compound	space group	case	theory	remark	result
HfZrO4	Pc	N on O's site next to N on O's site, polar orthorhombic phase, Hf and Zr in alternate (001) planes, charge +1, spin 1/2, on the O site with 1 Hf and 2 Zr at a mean 2.11 Å and the O site with 1 Hf and 2 Zr at a mean 2.11 Å, about C1 symmetry, nucleus: O with 2 Hf at 2.13 to 2.25 Å and 2 Zr at 2.13 to 2.26 Å, 3.13 Å from the atom with the most spin	r2SCAN on HSE06 geometries	in a test radical the isotropic part was over 25% off the all-electron value	¹⁷O isotropic hyperfine coupling constant -4.68 MHz; ¹⁷O anisotropic hfi parameter (A∥ − a)/2 -1.80 MHz
HfSiO4	I41/amd	Mn on Hf's site, charge -2, spin 5/2, about D2d symmetry, nucleus: O with 1 Si at 1.60 Å, 1 Hf at 2.03 Å and 1 Mn at 2.42 Å, 2.42 Å from the atom with the most spin, mean of 4 alike	DFT-HSE06	-	¹⁷O isotropic hyperfine coupling constant -4.63 MHz; ¹⁷O anisotropic hfi parameter (A∥ − a)/2 -1.14 MHz; oxygen-17 quadrupole coupling constant (QCC) -3.53 MHz; ηQ 0.01; Voronoi spin population of the atom 0.028 electrons; site-projected net spin of s character (PAW sphere) 0.003 electrons